Relaxed structures from a DFT study of these cases:
- an O vacancy with added 2 H near the interface of orthorhombic Hf0.5Zr0.5O2(100) on amorphous SiO2
- an O vacancy near the interface of orthorhombic Hf0.5Zr0.5O2(100) on amorphous SiO2

They can include metastable forms and reference structures, such as a clean host or a free molecule. Learned potentials proposed many of the starting structures, and made any amorphous part.

A periodic cell (H2Hf25O173Si37Zr25, charge +1, net moment 1 μB), relaxed in r2SCAN:
262
Lattice="11.3069 0 0 0.0483 11.343 0 0 0 25.8547" pbc="T T T"
O 11.184 10.286 0.013
O 6.738 1.073 0.14
O 2.876 6.014 0.135
O 4.951 7.657 0.194
O 7.27 8.844 0.23
O 9.311 1.889 0.27
O 0.345 6.782 0.291
O 2.446 10.922 0.347
O 4.873 4.109 0.391
Zr 2.435 1.848 0.926
Zr 9.121 4.125 0.92
Hf 1.095 4.975 0.912
Hf 3.559 9.296 1.011
Zr 11.302 8.613 1.154
Zr 6.841 10.696 1.245
Hf 5.923 2.778 1.341
Zr 4.652 5.847 1.257
Hf 10.474 0.618 1.415
Hf 8.239 7.402 1.37
O 8.808 10.743 1.723
O 4.264 1.591 1.758
O 10.926 3.69 1.808
O 6.603 6.194 1.83
O 1.87 8.447 1.854
O 0.948 1.097 2.447
O 7.704 3.324 2.415
O 2.042 3.419 2.425
O 5.331 10.094 2.383
O 9.925 7.931 2.53
O 3.235 5.592 2.648
O 8.909 5.613 2.558
O 4.176 7.923 2.62
O 6.501 1.026 2.728
O 11.053 10.238 2.663
O 0.72 6.126 2.913
O 7.496 8.677 2.942
O 5.305 4.016 2.998
O 3.021 10.73 3.017
O 9.801 1.62 3.099
Zr 4.609 0.514 3.592
Zr 0.28 2.859 3.593
Zr 7.069 5.118 3.62
Zr 2.44 7.334 3.58
Zr 9.283 9.703 3.689
Hf 5.658 8.598 3.926
Hf 7.963 1.821 3.999
Hf 3.442 4.082 3.996
Hf 10.322 6.306 3.98
Hf 1.267 10.896 3.957
O 3.501 1.988 4.441
O 5.832 6.537 4.445
O 10.347 4.244 4.498
O 1.257 8.798 4.471
O 8.107 11.105 4.512
O 0.522 1.292 5.029
O 9.588 8.095 5.029
O 5.08 10.346 5.016
O 7.312 3.564 5.053
O 2.766 5.822 5.111
O 1.693 3.563 5.223
O 8.483 5.833 5.187
O 3.952 8.094 5.227
O 10.722 10.391 5.247
O 6.198 1.303 5.319
O 6.973 8.816 5.645
O 4.693 4.256 5.705
O 0.19 6.519 5.704
O 2.475 11.083 5.71
O 9.181 2.019 5.754
Zr 0.11 8.634 6.226
Zr 2.328 1.808 6.267
Zr 9.135 4.094 6.266
Zr 4.584 6.359 6.252
Zr 6.873 10.894 6.257
Hf 8.132 7.423 6.543
Hf 10.392 0.639 6.59
Hf 5.877 2.892 6.635
Hf 1.387 5.143 6.641
Hf 3.668 9.683 6.581
O 6.447 6.221 7.077
O 1.955 8.544 7.101
O 4.166 1.735 7.158
O 10.968 3.973 7.163
O 8.701 10.837 7.168
O 0.845 1.144 7.615
O 9.906 7.971 7.617
O 7.655 3.443 7.718
O 3.171 5.666 7.696
O 5.423 10.246 7.653
O 8.802 5.704 7.818
O 4.305 7.992 7.834
O 11.08 10.212 7.79
O 2.017 3.406 7.935
O 6.56 1.165 7.968
O 0.777 6.278 8.331
O 7.528 8.56 8.279
O 9.784 1.728 8.427
O 5.265 3.957 8.412
O 3.077 10.815 8.361
Zr 9.272 9.672 8.799
Zr 4.764 0.644 8.931
Zr 6.949 5.259 8.891
Zr 2.526 7.463 8.866
Zr 0.207 2.895 8.95
Hf 1.237 10.861 9.136
Hf 10.241 6.412 9.159
Hf 7.952 1.994 9.29
Hf 3.445 4.073 9.331
Hf 5.713 8.739 9.263
O 1.199 8.804 9.621
O 5.72 6.658 9.657
H 8.233 11.318 9.742
O 10.33 4.368 9.81
O 3.549 1.967 9.928
O 0.614 1.236 10.159
O 9.647 8.144 10.2
O 2.748 5.854 10.259
O 10.622 10.431 10.312
O 5.158 10.491 10.284
O 7.321 3.718 10.399
O 8.43 5.987 10.383
O 3.904 8.249 10.514
O 6.298 1.431 10.623
O 1.645 3.566 10.638
O 7.122 9.039 10.846
O 4.734 4.369 11.024
O 0.04 6.568 11.01
O 9.198 2.202 11.086
O 2.232 10.853 11.101
Zr 4.46 6.472 11.441
Zr 0.157 8.695 11.423
Zr 2.252 1.585 11.537
Zr 9.065 4.3 11.485
Hf 10.172 0.499 11.667
Zr 6.687 10.938 11.745
Hf 8.268 7.597 11.792
Hf 1.266 5.293 11.858
Hf 5.947 3.053 12.027
O 6.408 6.484 12.114
H 3.853 2.807 12.283
O 1.851 8.277 12.276
O 8.51 11.18 12.349
Hf 3.341 9.595 12.368
O 10.888 4.005 12.504
O 0.366 1.517 12.671
O 3.038 5.845 12.855
O 9.909 8.22 12.854
O 10.998 10.362 12.945
O 3.408 0.775 13.03
O 8.793 5.845 12.968
O 6.02 1.302 13.131
O 7.429 3.86 13.204
O 4.624 7.816 13.169
O 5.234 10.37 13.187
O 1.907 3.332 13.33
Si 0.302 2.922 13.449
Si 6.131 7.34 13.534
O 7.306 8.404 13.453
O 4.512 3.43 13.601
Si 4.792 0.491 13.845
O 0.82 5.873 13.781
Si 10.35 9.3 14.011
Si 7.814 5.206 14.123
O 2.698 9.865 14.224
Si 2.293 6.153 14.344
Si 3.148 3.541 14.462
O 6.513 6.121 14.575
O 0.304 8.718 14.814
O 10.998 2.716 14.875
O 9.202 9.634 15.098
O 2.91 4.929 15.224
O 2.54 7.459 15.23
Si 1.861 8.933 15.225
O 4.767 0.678 15.46
O 2.852 2.35 15.509
O 8.682 5.004 15.462
O 0.347 0.304 15.956
Si 11.047 1.777 16.197
Si 4.093 1.834 16.414
O 9.497 7.377 16.409
O 5.036 3.166 16.545
O 9.497 1.579 16.598
Si 9.189 8.967 16.601
Si 9.399 5.79 16.704
O 1.752 9.558 16.729
O 10.797 5.032 17.023
Si 0.515 10.519 17.148
O 0.542 2.651 17.294
O 7.485 3.083 17.311
O 7.758 9.163 17.385
O 10.417 9.709 17.376
Si 6.031 3.594 17.756
O 3.663 1.398 17.912
Si 8.691 2.184 17.859
Si 11.082 3.835 18.097
O 6.082 5.171 18.14
O 8.621 5.587 18.086
O 0.763 0.033 18.488
O 8.08 0.952 18.686
O 9.733 3.119 18.687
Si 7.067 8.928 18.868
Si 7.329 5.823 18.992
O 5.561 2.755 19.053
O 5.457 9.083 19.166
O 0.678 4.355 19.302
O 7.304 7.395 19.272
Si 4.259 1.855 19.373
O 1.297 6.924 19.666
O 7.804 9.952 19.875
Si 8.44 0.062 19.982
O 0.567 9.394 20.039
Si 0.306 10.97 19.972
O 10.061 11.257 20.134
O 4.733 0.545 20.16
Si 1.171 5.456 20.344
O 3.295 2.666 20.407
O 7.475 5.068 20.406
O 3.092 8.758 20.414
Si 1.558 8.258 20.554
Si 4.7 8.809 20.599
O 2.632 5.113 20.91
O 1.011 0.459 21.114
O 5.083 4.383 21.187
O 7.934 0.863 21.262
O 5.203 7.446 21.324
Si 3.573 3.928 21.424
O 0.18 5.542 21.628
Si 4.702 0.16 21.738
Si 6.588 4.622 21.679
O 5.095 9.936 21.701
O 1.071 7.96 22.078
O 7.216 3.257 22.247
O 3.266 0.398 22.378
Si 7.227 1.663 22.431
Si 1.698 0.66 22.544
O 5.736 1.064 22.591
O 6.512 5.772 22.821
Si 0.454 6.634 22.799
Si 5.477 7.021 22.866
O 3.39 3.697 23.024
O 1.412 2.143 23.131
O 4.098 6.681 23.628
O 10.403 6.779 23.657
O 6.187 8.22 23.721
O 1.212 10.934 23.651
O 8.108 1.408 23.771
O 1.615 6.21 23.83
Si 2.523 2.861 24.11
Si 2.829 6.943 24.631
O 3.322 1.741 24.946
O 2.66 8.475 25.132
Si 10.195 6.449 25.242
Si 5.892 8.682 25.22
Si 1.137 11.113 25.237
Si 7.935 1.911 25.268
O 1.88 3.59 25.467
O 10.691 4.798 25.497
O 7.44 3.412 25.629
O 5.217 10.108 25.604
O 0.599 1.239 25.772
O 8.647 5.904 25.792
O 9.69 7.996 25.833

A periodic cell (H2Hf25O173Si37Zr25, charge +2), relaxed in r2SCAN:
262
Lattice="11.3069 0 0 0.0483 11.343 0 0 0 25.8547" pbc="T T T"
O 11.181 10.277 0.027
O 6.736 1.054 0.151
O 2.865 6.005 0.153
O 4.939 7.649 0.205
O 7.259 8.828 0.249
O 9.307 1.866 0.278
O 0.328 6.762 0.311
O 4.868 4.088 0.411
O 2.444 10.911 0.37
Zr 2.441 1.832 0.932
Zr 9.117 4.103 0.92
Hf 1.086 4.954 0.905
Hf 3.551 9.277 1.019
Zr 11.298 8.6 1.158
Hf 5.926 2.757 1.35
Zr 4.648 5.835 1.255
Zr 6.839 10.682 1.257
Hf 10.475 0.601 1.422
Hf 8.236 7.386 1.382
O 8.807 10.721 1.742
O 4.266 1.571 1.781
O 10.923 3.671 1.816
O 6.597 6.177 1.845
O 1.862 8.433 1.877
O 7.707 3.307 2.425
O 2.046 3.404 2.437
O 5.34 10.083 2.415
O 0.949 1.08 2.466
O 9.927 7.915 2.543
O 8.908 5.596 2.569
O 4.175 7.914 2.636
O 6.509 1.011 2.74
O 3.253 5.577 2.666
O 11.056 10.221 2.678
O 0.726 6.103 2.932
O 5.312 3.982 3.024
O 7.498 8.65 2.968
O 9.803 1.601 3.114
O 3.026 10.713 3.051
Zr 4.618 0.498 3.605
Zr 0.282 2.843 3.59
Zr 7.068 5.098 3.623
Zr 2.437 7.313 3.583
Zr 9.28 9.686 3.695
Hf 5.657 8.581 3.939
Hf 7.968 1.803 4.003
Hf 3.447 4.062 3.999
Hf 10.321 6.289 3.982
Hf 1.269 10.876 3.969
O 3.499 1.964 4.47
O 10.344 4.224 4.509
O 5.832 6.518 4.463
O 1.262 8.781 4.494
O 8.102 11.086 4.536
O 9.589 8.076 5.042
O 0.527 1.277 5.05
O 7.314 3.543 5.066
O 2.774 5.802 5.124
O 5.078 10.329 5.052
O 1.688 3.55 5.225
O 8.482 5.815 5.198
O 3.953 8.075 5.249
O 6.188 1.284 5.332
O 10.721 10.373 5.261
O 4.69 4.229 5.726
O 0.192 6.5 5.718
O 6.967 8.8 5.672
O 9.185 2 5.767
O 2.467 11.059 5.754
Zr 0.106 8.611 6.228
Zr 2.316 1.797 6.261
Zr 9.143 4.076 6.262
Zr 4.594 6.335 6.259
Zr 6.875 10.876 6.27
Hf 8.13 7.401 6.548
Hf 10.396 0.619 6.593
Hf 5.886 2.871 6.636
Hf 1.402 5.128 6.638
Hf 3.668 9.652 6.589
O 6.451 6.195 7.093
O 1.958 8.522 7.122
O 4.159 1.704 7.194
O 10.979 3.965 7.176
O 8.708 10.819 7.178
O 0.853 1.116 7.64
O 9.903 7.944 7.625
O 7.651 3.422 7.719
O 3.18 5.653 7.712
O 5.411 10.236 7.713
O 8.804 5.674 7.827
O 11.076 10.188 7.807
O 2.038 3.383 7.93
O 4.325 7.979 7.859
O 6.561 1.131 7.971
O 0.796 6.255 8.345
O 7.519 8.555 8.292
O 9.788 1.732 8.426
O 5.265 3.933 8.432
O 3.087 10.761 8.438
Zr 9.262 9.656 8.802
Zr 4.721 0.627 8.896
Zr 0.225 2.875 8.935
Zr 6.946 5.224 8.895
Zr 2.54 7.454 8.866
Hf 10.261 6.369 9.138
Hf 1.212 10.831 9.152
Hf 7.969 1.984 9.273
Hf 3.451 4.054 9.343
Hf 5.717 8.75 9.295
O 1.199 8.777 9.646
O 5.731 6.639 9.682
H 8.277 11.338 9.739
O 10.331 4.318 9.818
O 3.504 1.936 9.976
O 0.57 1.203 10.18
O 9.66 8.095 10.193
O 2.761 5.85 10.269
O 10.61 10.388 10.338
O 7.345 3.71 10.412
O 8.459 5.929 10.38
O 6.124 1.656 10.507
O 3.941 8.279 10.532
O 5.378 10.578 10.483
O 1.629 3.55 10.622
O 7.177 8.87 10.839
H 5.907 0.772 10.854
O 11.328 6.532 11.028
O 9.157 2.147 11.121
O 4.696 4.322 11.076
O 2.183 10.833 11.148
Zr 4.464 6.46 11.435
Zr 0.151 8.659 11.433
Zr 2.192 1.57 11.521
Zr 9.086 4.231 11.485
Hf 10.14 0.456 11.692
Hf 8.348 7.456 11.739
Hf 1.275 5.272 11.862
Hf 5.919 3.088 12.166
O 6.431 6.463 12.155
Zr 6.762 10.319 12.24
O 1.848 8.234 12.286
Hf 3.272 9.598 12.428
O 8.494 11.108 12.427
O 10.901 3.975 12.508
O 0.33 1.488 12.693
O 3.049 5.842 12.849
O 9.867 8.201 12.86
O 3.436 0.878 12.973
O 6.041 1.172 13.006
O 8.829 5.809 12.983
O 10.984 10.32 12.966
O 4.628 7.808 13.166
O 1.937 3.3 13.275
O 7.424 3.871 13.29
O 7.203 8.548 13.367
Si 0.324 2.903 13.46
Si 6.13 7.345 13.533
O 5.081 10.324 13.457
O 4.541 3.35 13.613
Si 4.772 0.56 13.849
O 0.829 5.845 13.779
Si 10.322 9.265 14.031
Si 7.866 5.215 14.175
O 2.551 9.901 14.228
Si 2.301 6.144 14.338
Si 3.171 3.522 14.428
O 6.632 6.238 14.621
O 0.251 8.645 14.836
O 11.071 2.743 14.906
O 9.154 9.587 15.104
O 2.938 4.918 15.186
O 2.538 7.466 15.207
Si 1.799 8.912 15.246
O 4.801 0.808 15.45
O 2.833 2.373 15.512
O 8.723 5.001 15.509
O 0.331 0.302 15.977
Si 11.057 1.787 16.218
Si 4.081 1.908 16.438
O 9.499 7.37 16.454
O 9.489 1.628 16.566
O 4.998 3.252 16.597
Si 9.165 8.954 16.633
O 1.702 9.529 16.748
Si 9.423 5.786 16.769
O 10.82 5.031 17.078
Si 0.491 10.521 17.173
O 0.544 2.632 17.338
O 7.464 3.097 17.316
O 7.732 9.144 17.404
O 10.381 9.728 17.384
Si 8.678 2.193 17.846
Si 6.025 3.624 17.8
O 3.658 1.428 17.921
Si 11.084 3.815 18.142
O 8.634 5.583 18.141
O 6.098 5.194 18.202
O 0.751 0.021 18.512
O 8.088 0.935 18.647
O 9.717 3.11 18.698
Si 7.051 8.923 18.898
O 5.569 2.756 19.08
Si 7.349 5.833 19.056
O 5.437 9.042 19.171
O 7.34 7.406 19.333
Si 4.259 1.86 19.389
O 0.677 4.311 19.356
O 1.263 6.897 19.683
O 7.758 9.982 19.887
Si 8.424 0.079 19.972
Si 0.286 10.952 19.994
O 0.543 9.375 20.052
O 10.04 11.24 20.143
O 4.723 0.536 20.158
O 3.297 2.669 20.427
Si 1.161 5.435 20.377
O 3.069 8.728 20.413
O 7.491 5.069 20.464
Si 1.534 8.235 20.563
Si 4.675 8.781 20.603
O 2.629 5.116 20.941
O 0.991 0.439 21.135
O 7.932 0.927 21.228
O 5.084 4.392 21.206
O 5.183 7.426 21.338
Si 3.576 3.931 21.442
Si 4.694 0.143 21.735
Si 6.583 4.623 21.723
O 0.169 5.518 21.659
O 5.069 9.916 21.696
O 1.059 7.943 22.092
O 7.188 3.258 22.311
O 3.264 0.394 22.382
Si 7.219 1.659 22.438
Si 1.696 0.646 22.554
O 5.741 1.03 22.59
Si 0.438 6.621 22.816
O 6.495 5.774 22.864
Si 5.458 7.02 22.883
O 3.395 3.689 23.043
O 1.413 2.128 23.147
O 4.078 6.685 23.647
O 10.386 6.772 23.672
O 6.167 8.226 23.73
O 1.22 10.919 23.668
O 8.104 1.377 23.774
O 1.593 6.2 23.858
Si 2.526 2.845 24.117
Si 2.81 6.935 24.646
O 3.326 1.728 24.961
O 2.636 8.464 25.16
Si 5.883 8.675 25.233
Si 7.933 1.886 25.268
Si 10.182 6.435 25.252
Si 1.138 11.101 25.25
O 1.881 3.574 25.476
O 10.681 4.779 25.5
O 7.439 3.389 25.637
O 5.209 10.098 25.632
O 0.601 1.226 25.789
O 8.639 5.889 25.807
O 9.68 7.984 25.847

A periodic cell (H2Hf25O173Si37Zr25, charge +2), relaxed in r2SCAN:
262
Lattice="11.3069 0 0 0.0483 11.343 0 0 0 25.8547" pbc="T T T"
O 11.17 10.279 0.02
O 6.721 1.061 0.153
O 2.857 6.008 0.155
O 4.932 7.65 0.203
O 7.25 8.828 0.245
O 9.292 1.877 0.291
O 0.318 6.76 0.314
O 4.852 4.092 0.42
O 2.431 10.913 0.367
Zr 2.427 1.832 0.931
Zr 9.108 4.107 0.925
Hf 1.077 4.952 0.905
Hf 3.541 9.281 1.015
Zr 11.289 8.602 1.152
Zr 6.826 10.683 1.248
Zr 4.635 5.841 1.26
Hf 10.461 0.602 1.42
Hf 5.91 2.76 1.355
Hf 8.226 7.387 1.377
O 8.796 10.721 1.736
O 4.252 1.573 1.78
O 10.912 3.676 1.823
O 6.585 6.179 1.851
O 1.85 8.432 1.876
O 7.693 3.309 2.434
O 2.031 3.402 2.444
O 5.322 10.079 2.396
O 0.932 1.081 2.465
O 9.916 7.912 2.539
O 8.896 5.595 2.572
O 4.162 7.906 2.628
O 6.495 1.008 2.74
O 3.24 5.574 2.672
O 11.043 10.219 2.673
O 0.713 6.102 2.938
O 5.298 3.977 3.035
O 7.487 8.653 2.96
O 3.007 10.713 3.041
O 9.789 1.602 3.117
Zr 4.598 0.498 3.599
Zr 0.267 2.839 3.597
Zr 7.054 5.096 3.627
Zr 2.421 7.31 3.581
Zr 9.273 9.68 3.686
Hf 5.645 8.575 3.923
Hf 7.951 1.808 4.003
Hf 3.428 4.057 4.006
Hf 10.307 6.284 3.983
Hf 1.251 10.878 3.964
O 3.479 1.961 4.471
O 10.331 4.22 4.521
O 5.816 6.512 4.467
O 1.248 8.78 4.497
O 8.096 11.087 4.52
O 9.58 8.071 5.04
O 5.065 10.316 5.019
O 0.506 1.273 5.053
O 7.3 3.544 5.08
O 2.75 5.798 5.134
O 1.676 3.541 5.246
O 8.466 5.81 5.2
O 3.937 8.063 5.235
O 6.171 1.283 5.326
O 10.7 10.374 5.262
O 4.676 4.231 5.731
O 0.169 6.493 5.726
O 6.967 8.792 5.653
O 2.453 11.059 5.732
O 9.159 1.995 5.779
Zr 0.087 8.614 6.229
Zr 6.878 10.865 6.228
Zr 2.301 1.784 6.274
Zr 9.122 4.072 6.274
Zr 4.58 6.329 6.254
Hf 8.121 7.396 6.547
Hf 10.37 0.616 6.604
Hf 5.865 2.872 6.645
Hf 1.367 5.124 6.646
Hf 3.635 9.636 6.56
O 6.435 6.204 7.103
O 1.932 8.514 7.12
O 4.147 1.712 7.191
O 10.961 3.939 7.186
O 8.687 10.802 7.184
O 0.815 1.125 7.644
O 9.888 7.954 7.638
O 5.405 10.197 7.629
O 3.156 5.642 7.72
O 7.632 3.42 7.752
O 8.8 5.673 7.829
O 11.067 10.188 7.809
O 4.28 7.965 7.851
O 6.571 1.118 7.957
O 2.019 3.363 7.972
O 7.513 8.525 8.295
O 5.25 3.938 8.436
O 0.766 6.256 8.353
O 3.048 10.8 8.37
O 9.744 1.707 8.472
Zr 4.792 0.513 8.822
Zr 9.25 9.65 8.81
Zr 6.955 5.225 8.906
Zr 2.501 7.453 8.879
Zr 0.176 2.877 8.962
Hf 10.227 6.396 9.175
Hf 1.205 10.844 9.152
Hf 7.909 1.996 9.337
Hf 3.424 4.133 9.31
Hf 5.709 8.668 9.27
O 5.694 6.599 9.686
O 1.198 8.81 9.656
O 10.321 4.349 9.837
H 8.142 11.314 9.793
O 3.646 1.952 10.039
O 0.601 1.212 10.192
O 9.636 8.134 10.218
O 5.15 10.436 10.249
O 2.728 5.846 10.276
O 10.593 10.43 10.329
O 8.418 5.982 10.397
H 4.513 1.995 10.515
O 7.304 3.72 10.451
O 3.892 8.198 10.541
O 6.148 1.457 10.634
O 1.66 3.519 10.645
O 7.099 9.015 10.853
O 11.324 6.554 11.024
O 9.159 2.189 11.125
O 4.658 4.272 11.076
O 2.251 10.875 11.17
Zr 0.12 8.68 11.445
Zr 9.053 4.304 11.513
Zr 4.462 6.405 11.47
Zr 2.124 1.577 11.627
Hf 10.125 0.482 11.701
Zr 6.655 10.938 11.718
Hf 8.257 7.594 11.811
Hf 1.252 5.285 11.876
Hf 5.948 3.126 12.244
O 6.4 6.428 12.157
O 1.813 8.231 12.282
Hf 3.341 9.491 12.321
O 8.476 11.13 12.348
O 10.884 4.006 12.521
O 0.319 1.531 12.737
O 3.019 5.846 12.864
O 9.886 8.233 12.875
O 3.526 1.125 12.971
O 8.811 5.868 12.988
O 10.977 10.369 12.961
O 5.133 10.451 13.114
O 6.118 1.309 13.182
O 4.626 7.802 13.173
O 1.917 3.346 13.319
O 7.5 3.88 13.296
O 7.272 8.42 13.439
Si 0.303 2.961 13.504
Si 6.13 7.326 13.56
O 4.579 3.519 13.661
Si 4.803 0.571 13.831
O 0.803 5.88 13.786
Si 10.337 9.307 14.038
O 2.68 9.916 14.149
Si 7.875 5.249 14.189
Si 2.275 6.171 14.354
Si 3.186 3.575 14.454
O 6.56 6.15 14.627
O 0.313 8.735 14.809
O 11.024 2.773 14.936
O 9.195 9.626 15.129
O 2.888 4.951 15.227
O 2.555 7.506 15.183
Si 1.874 8.98 15.185
O 4.751 0.707 15.444
O 2.864 2.387 15.501
O 8.752 5.046 15.509
O 0.368 0.335 15.967
Si 11.059 1.799 16.238
Si 4.095 1.866 16.419
O 9.553 7.398 16.473
O 9.506 1.592 16.617
O 5.045 3.189 16.562
Si 9.217 8.982 16.647
O 1.795 9.6 16.688
Si 9.45 5.814 16.776
O 10.838 5.044 17.094
Si 0.559 10.542 17.15
O 0.555 2.645 17.349
O 7.495 3.108 17.315
O 7.79 9.172 17.431
O 10.46 9.737 17.38
Si 6.041 3.612 17.776
O 3.665 1.416 17.91
Si 8.687 2.196 17.874
O 8.644 5.601 18.136
Si 11.095 3.827 18.155
O 6.102 5.187 18.17
O 0.833 0.017 18.504
O 8.054 0.966 18.688
O 9.731 3.12 18.714
Si 7.077 8.935 18.906
Si 7.344 5.835 19.034
O 5.567 2.762 19.064
O 5.46 9.071 19.178
O 7.326 7.407 19.319
Si 4.261 1.863 19.376
O 0.694 4.318 19.364
O 1.283 6.907 19.688
O 7.79 9.979 19.91
Si 8.445 0.083 19.98
Si 0.316 10.961 19.97
O 0.547 9.381 20.059
O 10.071 11.274 20.064
O 4.729 0.546 20.156
O 3.296 2.673 20.411
O 7.483 5.072 20.443
Si 1.173 5.446 20.382
O 3.079 8.749 20.411
Si 1.546 8.247 20.567
Si 4.687 8.798 20.602
O 2.635 5.121 20.956
O 0.996 0.443 21.132
O 5.087 4.378 21.203
O 7.989 0.898 21.271
O 5.183 7.436 21.334
Si 3.578 3.925 21.439
Si 4.701 0.156 21.732
Si 6.588 4.62 21.707
O 0.17 5.531 21.655
O 5.074 9.929 21.703
O 1.072 7.949 22.097
O 7.212 3.259 22.287
O 3.271 0.413 22.381
Si 7.239 1.662 22.437
Si 1.699 0.652 22.551
O 5.755 1.043 22.579
O 6.494 5.77 22.85
Si 0.441 6.629 22.816
Si 5.456 7.017 22.876
O 3.398 3.68 23.041
O 1.408 2.131 23.148
O 4.077 6.682 23.645
O 10.387 6.776 23.672
O 6.166 8.22 23.728
O 1.223 10.923 23.664
O 8.104 1.393 23.788
O 1.59 6.199 23.859
Si 2.523 2.846 24.116
Si 2.809 6.934 24.644
O 3.318 1.729 24.965
Si 10.175 6.435 25.25
O 2.631 8.464 25.156
Si 5.875 8.674 25.227
Si 1.128 11.104 25.245
Si 7.92 1.897 25.278
O 1.874 3.576 25.476
O 10.671 4.778 25.501
O 7.423 3.398 25.648
O 5.201 10.099 25.62
O 0.588 1.228 25.787
O 8.631 5.889 25.806
O 9.671 7.984 25.843
